Formula	Space group	Method	Calculated E_gap [eV]
La3SnO	Imm2	DFT (PBEsol)	0.00